The reaction Hf(NEtMe)4 → Hf(NEtMe)3* + NEtMe* (with further changes of bonds; Hf(NEtMe)4 = tetrakis(ethylmethylamido)hafnium) on clean C54-TiSi$_{2}$(001) surface (in-plane cell area 1.57 nm²) was studied in rev-vdW-DF2//r²SCAN+rVV10 (remark: not checked against measurements; its electronic state is in doubt; other bonds change too; the slab has a lower form), where its reaction energy (from the separated reactants to the adsorbed products) equals -2.81 eV.

the gas-phase reaction TeH(NMe2) → Te + HNMe2 was studied in r²SCAN-D4//PBE0-D3(BJ) (remark: not checked against measurements; the products need a change of spin), where its activation enthalpy at 298 K (one step) equals 123.3 kJ/mol.

A Ga-for-Al substitution in magnesium aluminate spinel was studied in r²SCAN, where its distance from the Ga atom to its nearest neighbour, O (charge -2) equals 2.24 Å and its displacement of the Ga atom from the lattice site (charge -2) equals 0.33 Å.

the gas-phase reaction BiH2(NHtBu) → BiH2(NH2) + Me2C=CH2 was studied in ωB97M-V//PBE0-D3(BJ) in PySCF (remark: not checked against measurements), where its activation enthalpy at 298 K (one step) equals 262.3 kJ/mol.

Within rev-vdW-DF2, CH$_{2}$CHCH/NiAl(110) with mixed Al/Ni termination is found to have a shortest bond from adsorbate C to surface Al of 2.00 Å, a shortest bond from adsorbate C to surface Ni of 2.07 Å, a longest C-H bond length within the adsorbate of 1.13 Å and a longest C-C bond length within the adsorbate of 1.47 Å.

A surface Ir atom (bonded to 9 Ir, and to Si of the adsorbate; 1.2 Å below the adsorbate-free surface's top heavy atom) beside intact adsorbed SiF2 on (2×2) phase of fcc-site O on Ir(111) at 1/4 ML coverage (surface coverage 0.98 nm⁻²) was studied in r²SCAN on r²SCAN+rVV10 geometries (remark: a bond of the surface opens), where its Bader charge of Ir (ground state) equals -0.57 e and its Bader charge of Ir (with the core hole, counting its charge) equals -0.68 e.

A Hf atom (bonded to 7 O at 2.09 to 2.23 Å; 5.0 Å into the orthorhombic Hf0.5Zr0.5O2 from the electrode's outer plane that the polarization points towards) in a stack of orthorhombic Hf$_{0.5}$Zr$_{0.5}$O$_{2}$ thin film between (111)-oriented TiN electrodes was studied in r²SCAN (remark: one small model of the interface; the stack's own moments are left out), where its Bader charge of Hf (ground state) equals 2.72 e.

Within LDA, Gd-doped antipolar orthorhombic Pbca Hf$_{0.5}$Zr$_{0.5}$O$_{2}$ with 6.25% Gd on the cation sites and 1.56% charge-compensating O vacancies on the O sites (ε$_{xx}$ = ε$_{yy}$ = +3% referred to the polar phase's (001) plane, this phase's own lowest-energy orientation, one SQS realization, Hf$_{15}$Zr$_{15}$Gd$_{2}$O$_{63}$) (remark: not checked against measurements) is found to have an energy relative to the polar Pca21 film of -30.5 meV per formula unit.

the aqueous-phase reaction between H$_{2}$O$_{2}$ and SiF$_{2}$(OH)(OSiH$_{3}$) forming SiF$_{2}$(OH)(OOH) and SiH$_{3}$(OH) (in pure water, 1 M undissociated molecules, continuum solvation only) was studied in ωB97M-V/SMD//B3LYP-D4 (remark: checked against only a few measurements), where its Gibbs energy of reaction at 25 °C equals 36.4 kJ/mol and its electronic energy of reaction equals 40.2 kJ/mol.

Cr on Cd's site in zinc-blende CdS in F-43m was studied in DD-RSH-CAM (remark: this method missed its lab check), where its highest stable charge equals 1 e and its lowest stable charge equals 0.00 e.

Within ωB97X-D3(BJ), gaseous ZrF2(OH)2⁺ (doublet, cation of: difluorodihydroxozirconium) is found to have a zero-point energy of 0.764 eV, a lowest harmonic wavenumber of 76 cm-1 and a highest harmonic wavenumber of 3891 cm-1.

the gas-phase dissociation GaCl3(py)⁺ → GaCl3 + pyridine⁺ (py: pyridine) was studied in ωB97M-V//ωB97X-D3(BJ) (remark: not checked against measurements), where its dissociation energy at 0 K equals 0.86 eV.

Within r²SCAN, interstitial H in amorphous Ga-Zn oxide (Ga:Zn = 2:1) (charge -1, as a hydroxyl whose O is bonded to Ga at 1.91 Å, Ga at 1.96 Å, with the next O 1.82 Å from H) (remark: a learned potential made the glass; this method's wavenumbers just missed their lab check) is found to have a harmonic O-H stretch wavenumber of 3448 cm-1, a O-H bond length of 0.978 Å and a Bader charge of H of 0.62 e.

An In atom (bonded to 6 O; 2.81 Å from the defect) at interstitial H (charge +1; as a hydroxyl; nearest metals Zn at 2.4 Å, Zn at 2.4 Å, In at 2.7 Å, In at 2.8 Å and In at 2.8 Å) in In-Ga-Zn oxide (amorphous, 2:1:3 metal atomic ratio) was studied in LAK on r²SCAN geometries (remark: such values missed their lab check, which had only other elements; a learned potential made the glass), where its quadrupole coupling C_Q of ¹¹⁵In equals -345 MHz.

Within RPBE//r²SCAN+rVV10, the reaction SiH2CH3* + H* → SiH2* + CH4(g) (elimination from an adsorbed fragment; the group's CH3 leaves with the other site's H) at neighbouring atoms of two dimers in one row (Ge-SiH2CH3 and Ge-H) on hydrogen-passivated (2×1) reconstruction of the silicon (001) surface, outside the reaction site (in-plane supercell area 2.36 nm²) (remark: not checked against measurements; the path's product lies well above the lowest) is found to have a reverse barrier (from the adsorbed products) of 0.79 eV.

Within rev-vdW-DF2, one Sc atom on free-standing monolayer 1H-NbS2 with two S vacancies, one in each face and as close as they can be (where it lands, in a periodic sheet of 46 atoms) is found to have a work function (on the atom's side) of 5.31 eV.

beta-Si3N4 in P63/m (300 K, relaxation-time approximation) was studied in r²SCAN + Boltzmann transport (3- and 4-phonon and isotope scattering) (remark: this method makes the pure crystal's conductivity far too high), where its phonon mean free path (below which 10% of the heat is carried) equals 43 nm, its phonon mean free path (below which 50% of the heat is carried) equals 260 nm and its phonon mean free path (below which 90% of the heat is carried) equals 1800 nm.

the gas-phase dissociative electron attachment e⁻ + MoCl2(NCMe)2 → MoCl(NCMe)2 + Cl⁻ (NCMe: acetonitrile) was studied in ωB97M-V//ωB97X-D3(BJ) (remark: not checked against measurements), where its thermochemical threshold energy at 0 K equals 1.05 eV.

a free-standing HfO$_{2}$ slab (parent phase: polar orthorhombic Pca21, orientation: (110), cation layers: 8) (1 × 2 surface unit cell, both faces bare, polar direction [001]) was studied in r²SCAN+rVV10 (remark: not checked against measurements), where its mean bond length of O bound to 2 cations (at the surface) equals 2.00 Å, its mean Bader charge of O bound to 2 cations (at the surface) equals -1.26 e, its mean bond length of O bound to 3 cations (at the surface) equals 2.10 Å and its mean Bader charge of O bound to 3 cations (at the surface) equals -1.31 e.

A Ga atom (bonded to 5 O at 1.86 to 2.11 Å) in In-Ga-Zn oxide (amorphous, 2:2:1 metal atomic ratio) (pristine structure from quench run 3) was studied in LAK on r²SCAN geometries (remark: such values missed their lab check; a learned potential made the glass), where its quadrupole coupling C_Q of ⁷¹Ga equals 19.2 MHz.

Within RPBE, the (114)[1$\bar{1}$0] Σ9 symmetric tilt grain boundary in fcc gold (remark: the same calculation in r2SCAN missed its lab check; a lower structure may exist; may depend on the cell's size) is found to have a grain boundary energy of 0.230 J/m².

the gas-phase dissociative electron attachment e⁻ + Ir(acac)(CO) → Ir(CO)⁻ + acac (acac: acetylacetonato) was studied in B2GP-PLYP-D3(BJ)//ωB97X-D3(BJ) (remark: not checked against measurements), where its thermochemical threshold energy at 0 K equals 2.22 eV.

Within r²SCAN on r²SCAN+rVV10 geometries, the reaction Si-H + H2O → Si-OH + H2 of one molecule with one Si-H bond in hydrogenated amorphous silicon carbonitride (a-SiCN:H, 21 at.% H, Si$_{46}$N$_{32}$C$_{26}$H$_{28}$ cell) (reaction at Si having 1 Si–H, 1 Si–N and 2 Si–C bonds, cleaving a representative 1.49 Å bond to H that is coordinated to 1 Si) (remark: the same calculation in r2SCAN+rVV10 missed its lab check on reaction energies; the glass is a bond-switching model; other bonds change too; this glass's gap and easiest reactions may be those of defects) is found to have a reaction energy (from the free gas and the empty glass, with the by-product removed to the gas, negative if favourable) of -0.84 eV.

Within r²SCAN+rVV10, charge-compensated Mg-doped tetragonal HfO$_{2}$ (P42/nmc) with Mg on 3.12% of cation sites and vacancies on 1.56% of O sites (ε$_{xx}$ = ε$_{yy}$ = -3% referred to the polar phase's (001) plane, this phase's own lowest-energy orientation, one SQS realization, Hf$_{31}$MgO$_{63}$) (remark: this method missed its lab check; the tetragonal cell is distorted, and is tetragonal only on average) is found to have an energy relative to the polar Pca21 film of 23.0 meV per formula unit.